Calculated properties

We ran r2SCAN on an O atom (bonded to 1 In and 2 Ga; 3.14 Å from the defect) at an O vacancy (charge +2; the missing O was bonded to 3 In and 1 Ga; nearest metals Ga at 2.1 Å, In at 2.3 Å, In at 2.4 Å, In at 2.5 Å and Zn at 3.1 Å) in InGaZnO$_4$ in the amorphous state (remark: not checked against measurements; a learned potential made the glass; includes a lasting rearrangement of the glass; without the cell's charged background, about 0.2 eV higher per unit of positive charge; with the core hole its sign may differ) and found that its initial-state O 1s core-level shift (CLS) from the mean O binding energy in the defect-free film is 0.01 eV and its defect-induced initial-state shift in the O 1s binding energy of the same atom is 0.22 eV.